First-principles data

Mo (110), bare, reaction Mo(cht)(CO)3 → Mo(cht)(CO)2* + CO* (Mo(cht)(CO)3 = tricarbonyl(cycloheptatriene)molybdenum) at a full inhibitor layer of pyridine (bound by pyridine → C5H4N* + ½ H2; 4.6 per nm²), 1.54 nm² periodic slab, gas held at 10 Pa by transition-state theory on optB88-vdW//r2SCAN+rVV10 (remark: not checked against measurements; a spectator ligand has slipped on or left its metal; from a constrained structure, not a true saddle; the inhibitors move aside, over an unknown barrier; the top may be a constrained point on the way into the layer; with estimated vibrations) -> Arrhenius activation energy for reaction from the adsorbed state (250 °C) 3.35 eV, log10 of the forward rate constant from the adsorbed state (s⁻¹) at 250 °C -21.6, log10(k_−1/s⁻¹) for the reverse step at 250 °C -18.1, log10 of the reaction probability per impingement at T = 250 °C -33.6
amorphous Al2O3 with 7.2 OH per nm², reaction O-H* + MoO2Cl2 → O-MoO2Cl* + HCl at a full inhibitor layer of hexafluoroacetylacetone (enol) (bound by Hhfac + OH* → C5HO2F6* + H2O; 2.7 per nm²), less one molecule per cell,, 1.11 nm² cell, gas at 10 Pa by transition-state theory on ωB97M-V//r2SCAN+rVV10 (remark: not checked against measurements; one patch of a glass that a learned potential made; the slab has a lower form; with estimated vibrations) -> Arrhenius activation energy for reaction from the adsorbed state (400 °C) 0.75 eV, log10 of the forward rate constant from the adsorbed state (s⁻¹) at 400 °C 7.6, log10(k_−1/s⁻¹) for the reverse step at 400 °C 10.6, log10 of the reaction probability per impingement at T = 400 °C -6.6
H-terminated Si(100)-(2×1), one H per surface dimer atom, reaction Si-H* + Hf(MeCp)2Me(OMe) → Si-Hf(MeCp)2(OMe)* + CH4 (Hf(MeCp)2Me(OMe) = methoxo(methyl)bis(methylcyclopentadienyl)hafnium), 1.18 nm² periodic slab, gas held at 10 Pa by transition-state theory on r2SCAN+rVV10 (remark: this method missed its lab check on sticking probabilities; with estimated vibrations) -> Arrhenius activation energy for reaction from the adsorbed state (250 °C) 1.35 eV, log₁₀ of the Arrhenius prefactor for the surface reaction starting from the adsorbed state, in s⁻¹, at 250 °C 13.2, log10 of the forward rate constant from the adsorbed state (s⁻¹) at 250 °C 0.2, log10(k_−1/s⁻¹) for the reverse step at 250 °C 0.8, log10 of the reaction probability per impingement at T = 250 °C -12.9
a-TiO₂ slab with 4.1 surface OH per nm², reaction O-H* + Ru(EtCp)2 → O-Ru(EtCp)* + EtCpH (Ru(EtCp)2 = bis(ethylcyclopentadienyl)ruthenium) at a full inhibitor layer of acetylacetone (enol) (bound by Hacac + OH* → C5H7O2* + H2O; 2.0 per nm²), 1.46 nm² periodic slab, gas held at 10 Pa by transition-state theory on r2SCAN+rVV10 (remark: not checked against measurements; from a constrained structure, not a true saddle; one patch of a glass that a learned potential made; with estimated vibrations) -> Arrhenius activation energy for reaction from the adsorbed state (250 °C) 3.14 eV, log₁₀ of the Arrhenius prefactor for the surface reaction starting from the adsorbed state, in s⁻¹, at 250 °C 12.7, log10 of the forward rate constant from the adsorbed state (s⁻¹) at 250 °C -17.5, log10(k_−1/s⁻¹) for the reverse step at 250 °C 3.0, log10 of the reaction probability per impingement at T = 250 °C -26.0
a-Ta₂O₅ slab with 4.7 surface OH per nm², reaction O-H* + hexyne → O-(hexyne·H)* (hexyne = 3-hexyne), 1.27 nm² periodic slab, gas held at 10 Pa by transition-state theory on r2SCAN+rVV10 (remark: this method missed its lab check on sticking probabilities; a lower path may exist; one patch of a glass that a learned potential made; the saddle may be that of another motion; the slab has a lower form) -> Arrhenius activation energy for reaction from the adsorbed state (250 °C) 1.42 eV, log₁₀ of the Arrhenius prefactor for the surface reaction starting from the adsorbed state, in s⁻¹, at 250 °C 11.5, log10 of the forward rate constant from the adsorbed state (s⁻¹) at 250 °C -2.1, log10(k_−1/s⁻¹) for the reverse step at 250 °C -7.6, log10 of the reaction probability per impingement at T = 250 °C -10.7
W (110), bare, reaction Mo(PhEt)2 → C16H19Mo* + H* (by C-H scission; Mo(PhEt)2 = bis(ethylbenzene)molybdenum) at a full inhibitor layer of acetic acid (bound by AcOH → C2H3O2* + ½ H2; 7.4 per nm²), less one molecule per cell,, 1.48 nm² periodic slab, gas held at 10 Pa by transition-state theory on r2SCAN+rVV10 (remark: not checked against measurements; an unconfirmed saddle; with estimated vibrations) -> Arrhenius activation energy for reaction from the adsorbed state (250 °C) 1.60 eV, log₁₀ of the Arrhenius prefactor for the surface reaction starting from the adsorbed state, in s⁻¹, at 250 °C 11.6, log10 of the forward rate constant from the adsorbed state (s⁻¹) at 250 °C -3.8, log10(k_−1/s⁻¹) for the reverse step at 250 °C 8.4, log10 of the reaction probability per impingement at T = 250 °C -17.3
a-SiO₂ slab with 4.1 surface OH per nm², reaction [C2H3O2]* + HfCp2Cl2 → Cl* + [C2H3O2]Hf(C5H5)2Cl (HfCp2Cl2 = dichlorobis(cyclopentadienyl)hafnium) at a full inhibitor layer of acetic acid (bound by AcOH + OH* → C2H3O2* + H2O; 3.4 per nm²), 1.45 nm² periodic slab, gas held at 10 Pa by transition-state theory on r2SCAN+rVV10 (remark: not checked against measurements; a spectator ligand has slipped on or left its metal; from a constrained structure, not a true saddle; one patch of a glass that a learned potential made; the slab has a lower form; with estimated vibrations) -> Arrhenius activation energy for reaction from the adsorbed state (250 °C) 2.22 eV, log₁₀ of the Arrhenius prefactor for the surface reaction starting from the adsorbed state, in s⁻¹, at 250 °C 10.6, log10 of the forward rate constant from the adsorbed state (s⁻¹) at 250 °C -10.8, log10(k_−1/s⁻¹) for the reverse step at 250 °C 1.4, log10 of the reaction probability per impingement at T = 250 °C -20.5
amorphous Si₃N₄ with 4.3×10¹⁴ cm⁻² NH₂ and 4.3×10¹⁴ cm⁻² NH, reaction [C4H7O2]* + Mo(CO)6 → [C4H7O2]Mo(CO)5* + CO at a full inhibitor layer of butanoic acid (bound by nPrCOOH + NH2* → C4H7O2* + NH3; 4.3 per nm²), 1.16 nm² periodic slab, gas held at 10 Pa by transition-state theory on r2SCAN+rVV10 (remark: not checked against measurements; its edge-sharing tetrahedra may be unusually reactive; one patch of a glass that a learned potential made; the slab has a lower form; with estimated vibrations) -> Arrhenius activation energy for reaction from the adsorbed state (250 °C) 1.38 eV, log₁₀ of the Arrhenius prefactor for the surface reaction starting from the adsorbed state, in s⁻¹, at 250 °C 12.3, log10 of the forward rate constant from the adsorbed state (s⁻¹) at 250 °C -1.0, log10(k_−1/s⁻¹) for the reverse step at 250 °C 6.9, log10 of the reaction probability per impingement at T = 250 °C -13.6
Cu (111), bare, reaction Co(CO)3(NO) → Co(CO)2(NO)* + CO*, 0.88 nm² periodic slab, gas held at 10 Pa by transition-state theory on r2SCAN+rVV10 (remark: this method missed its lab check on sticking probabilities) -> Arrhenius activation energy for reaction from the adsorbed state (250 °C) 0.23 eV, log₁₀ of the Arrhenius prefactor for the surface reaction starting from the adsorbed state, in s⁻¹, at 250 °C 14.0, log10 of the forward rate constant from the adsorbed state (s⁻¹) at 250 °C 11.8, log10(k_−1/s⁻¹) for the reverse step at 250 °C 5.2, log10 of forward reaction events per site per second at 250 °C, disregarding the reverse reaction 4.2
Ru (0001), bare, reaction Hf(OtBu)4 → C16H35HfO4* + H* (by C-H scission; Hf(OtBu)4 = tetrakis(tert-butoxo)hafnium) at a full inhibitor layer of 3-hexyne (bound by hexyne → C6H9* + ½ H2; 3.2 per nm²), less one molecule per cell,, 1.57 nm² periodic slab, gas held at 10 Pa by transition-state theory on r2SCAN+rVV10 (remark: not checked against measurements; with estimated vibrations) -> Arrhenius activation energy for reaction from the adsorbed state (250 °C) 1.22 eV, log₁₀ of the Arrhenius prefactor for the surface reaction starting from the adsorbed state, in s⁻¹, at 250 °C 11.4, log10 of the forward rate constant from the adsorbed state (s⁻¹) at 250 °C -0.4, log10(k_−1/s⁻¹) for the reverse step at 250 °C 4.4, log10 of the reaction probability per impingement at T = 250 °C -13.7
monoclinic ZrO₂(1̄11), hydroxylated (4.5 bridging OH per nm²), reaction Ru(dmbd)(CO)3 → Ru(dmbd)(CO)2* + CO (Ru(dmbd)(CO)3 = tricarbonyl(2,3-dimethylbutadiene)ruthenium), 1.33 nm² periodic slab, gas held at 10 Pa by transition-state theory on HSE06-D3(BJ)//r2SCAN+rVV10 (remark: r2SCAN+rVV10 missed its lab check on sticking probabilities) -> Arrhenius activation energy for reaction from the adsorbed state (250 °C) 1.56 eV, log10 of the forward rate constant from the adsorbed state (s⁻¹) at 250 °C -3.0, log10(k_−1/s⁻¹) for the reverse step at 250 °C 9.9, log10 of the reaction probability per impingement at T = 250 °C -11.2
amorphous HfO2 with 6.7 OH per nm², reaction O-H* + Hf(NMe2)4 → O-Hf(NMe2)3* + HNMe2 (Hf(NMe2)4 = tetrakis(dimethylamido)hafnium) at a full inhibitor layer of trichloro(propyl)silane (bound by Si(nPr)Cl3 + H* → SiC3H7Cl2* + HCl; 2.5 per nm²), 1.19 nm² cell, gas at 10 Pa by transition-state theory on ωB97M-V//r2SCAN+rVV10 (remark: not checked against measurements; a higher saddle may lie on the way; a surface atom is drawn up, over an unknown barrier; an unconfirmed saddle; one patch of a glass that a learned potential made; with estimated vibrations) -> Arrhenius activation energy for reaction from the adsorbed state (250 °C) 1.74 eV, log10 of the forward rate constant from the adsorbed state (s⁻¹) at 250 °C -8.2, log10 of the reaction probability per impingement at T = 250 °C -18.1
Cu2O(100) with 5.6 bridging OH per nm² (a model of copper's native oxide), reaction Ru(tmm)(CO)3 → Ru(tmm)(CO)2* + CO (Ru(tmm)(CO)3 = tricarbonyl(trimethylenemethane)ruthenium) at a full inhibitor layer of 3-hexyne (bound by hexyne + H* → C6H11*; 2.8 per nm²), less one molecule per cell,, 1.43 nm² cell, gas at 10 Pa by transition-state theory on optB88-vdW//r2SCAN+rVV10 (remark: not checked against measurements; with estimated vibrations) -> Arrhenius activation energy for reaction from the adsorbed state (250 °C) 1.96 eV, log10 of the forward rate constant from the adsorbed state (s⁻¹) at 250 °C -7.1, log10(k_−1/s⁻¹) for the reverse step at 250 °C 8.1, E_A (Arrhenius) for volatile product desorption at 250 °C 0.45 eV, log10 k in s⁻¹ for the product desorption step at 250 °C 11.4, log10 of the reaction probability per impingement at T = 250 °C -16.0
clean (001) surface of C54-type TiSi₂, reaction [C4H9O3P]H* + Hf(NMe2)4 → [C4H9O3P]Hf(NMe2)3* + HNMe2 (Hf(NMe2)4 = tetrakis(dimethylamido)hafnium) at a full inhibitor layer of butylphosphonic acid (bound by BuPO3H2 → PC4H10O3* + H*; 3.8 per nm²), less one molecule per cell,, 1.57 nm² periodic slab, gas held at 10 Pa by transition-state theory on rev-vdW-DF2//r2SCAN+rVV10 (remark: not checked against measurements; from a constrained structure, not a true saddle; the slab has a lower form; the true top may be higher; with estimated vibrations) -> Arrhenius activation energy for reaction from the adsorbed state (250 °C) 0.39 eV, log10 of the forward rate constant from the adsorbed state (s⁻¹) at 250 °C 4.4, log10 of the reaction probability per impingement at T = 250 °C -9.0
OH-covered wurtzite CoO(0001) (5.7 bridging OH/nm²) as a model for the native oxide on Co, reaction O-H* + hexyne → O-(hexyne·H)* (hexyne = 3-hexyne), 1.40 nm² periodic slab, gas held at 10 Pa by transition-state theory on rev-vdW-DF2//r2SCAN+rVV10 (remark: this method missed its lab check on sticking probabilities; a lower path may exist; this method nearly closes the oxide's gap) -> Arrhenius activation energy for reaction from the adsorbed state (250 °C) 0.23 eV, log10 of the forward rate constant from the adsorbed state (s⁻¹) at 250 °C 8.8, log10(k_−1/s⁻¹) for the reverse step at 250 °C -1.8, log10 of the reaction probability per impingement at T = 250 °C -3.7
fully OH-covered 4H-SiC(0001) with one OH on each top Si site, reaction Ru(tmm)(CO)3 → Ru(tmm)(CO)2* + CO (Ru(tmm)(CO)3 = tricarbonyl(trimethylenemethane)ruthenium), 0.98 nm² periodic slab, gas held at 10 Pa by transition-state theory on ωB97M-V//r2SCAN+rVV10 (remark: r2SCAN+rVV10 missed its lab check on sticking probabilities; a higher saddle may lie on the way; on the hexagonally stacked one of this polytype's two terraces) -> Arrhenius activation energy for reaction from the adsorbed state (250 °C) 1.62 eV, log10 of the forward rate constant from the adsorbed state (s⁻¹) at 250 °C -2.3, log10 of the reaction probability per impingement at T = 250 °C -15.3
bare TiN(100), reaction WF6 → WF5* + F* at a full inhibitor layer of butanethiol (bound by BuSH → C4H9S* + ½ H2; 5.6 per nm²), 1.78 nm² cell, gas at 10 Pa by transition-state theory on rev-vdW-DF2//r2SCAN+rVV10 (remark: not checked against measurements; an unconfirmed saddle; its electronic state is in doubt; other bonds change too; the inhibitors move aside, over an unknown barrier; the reference layer relaxed to a lower form; with estimated vibrations) -> Arrhenius activation energy for reaction from the adsorbed state (400 °C) 2.16 eV, log10 of the forward rate constant from the adsorbed state (s⁻¹) at 400 °C -5.3, log10 of forward reaction events per site per second at 400 °C, disregarding the reverse reaction -14.8
Pt (111), bare, reaction [C5H6O2]H* + HfCl4 → [C5H6O2]HfCl3* + HCl at a full inhibitor layer of acetylacetone (enol) (bound by Hacac → C5H7O2* + ½ H2; 2.4 per nm²), 1.67 nm² periodic slab, gas held at 10 Pa by transition-state theory on rev-vdW-DF2//r2SCAN+rVV10 (remark: not checked against measurements; with estimated vibrations) -> Arrhenius activation energy for reaction from the adsorbed state (250 °C) 0.66 eV, log10 of the forward rate constant from the adsorbed state (s⁻¹) at 250 °C 6.8, log10 of the reaction probability per impingement at T = 250 °C -3.1
OH-terminated a-MoO₃ (4.1 OH/nm²) as a model for molybdenum native oxide, reaction O-H* + HfCp2Cl2 → O-Hf(C5H5)2Cl* + HCl (HfCp2Cl2 = dichlorobis(cyclopentadienyl)hafnium), 1.46 nm² periodic slab, gas held at 10 Pa by transition-state theory on r2SCAN+rVV10 (remark: this method missed its lab check on sticking probabilities; from a constrained structure, not a true saddle; one patch of a glass that a learned potential made; with estimated vibrations) -> Arrhenius activation energy for reaction from the adsorbed state (250 °C) 0.03 eV, log₁₀ of the Arrhenius prefactor for the surface reaction starting from the adsorbed state, in s⁻¹, at 250 °C 13.0, log10 of the forward rate constant from the adsorbed state (s⁻¹) at 250 °C 12.7, log10 of the reaction probability per impingement at T = 250 °C 0.0
bare Si-Co-Si-terminated CoSi₂(111) surface, reaction Hf(NMe2)4 → C8H23HfN4* + H* (by C-H scission; Hf(NMe2)4 = tetrakis(dimethylamido)hafnium), 1.10 nm² periodic slab, gas held at 10 Pa by transition-state theory on optB88-vdW//r2SCAN+rVV10 (remark: r2SCAN+rVV10 missed its lab check on sticking probabilities; with estimated vibrations) -> Arrhenius activation energy for reaction from the adsorbed state (250 °C) 1.22 eV, log10 of the forward rate constant from the adsorbed state (s⁻¹) at 250 °C 1.4, log10(k_−1/s⁻¹) for the reverse step at 250 °C 9.6, log10 of the reaction probability per impingement at T = 250 °C 0.0